Calculated properties

crystal & symmetry & method & enthalpy of formation [eV/atom] \\
\hline
MoRu₂Al & Fm-3m & PBEsol & -0.28 \\